Within PBE0-D3(BJ)//ωB97X-D3(BJ), the gas-phase dissociative ionization e⁻ + Al(O2CH)2 → Al(O2CH) + O2CH⁺ (rearranged) + 2 e⁻ (remark: not checked against measurements) is found to have a 0 K thermochemical threshold energy of 11.48 eV.